| formula | symmetry | functional | net moment [μB per atom] |
|---|---|---|---|
| rhombohedral Zr₂Co₃Si | R3̄m | r2SCAN | 0.00 |